Computed values

orthorhombic Sc2PSe in #59; HSE06; atomic volume 19.4 A^3/atom
trigonal In2Sb4N3P3 in #156, in the Ga2Sb4N3P3 lattice; rVV10; density of electronic states g(E) within roughly 0.4 eV on either side of the Fermi level 0.376 states/eV per atom